DFT results

compound; symmetry; case; method; result
AuPt5; #123; -; PET-OMat-S (machine-learned potential); "shear modulus (Hill average) 38.41 GPa; Young's modulus (Hill average) 108.8 GPa; elastic constant C11 290.9 GPa; elastic constant C12 162.4 GPa; elastic constant C13 202.1 GPa; elastic constant C33 241.8 GPa"
Rb2SiH6; Fm-3m; -2% biaxial strain in the (111) plane; vdW-DF2; mean electron effective mass 0.44 electron masses
KBaP; F-43m; -; WC; calculated band gap 1.0 eV
Heusler LuNi2Sn; Fm-3m; -; r²SCAN; bulk modulus 132 GPa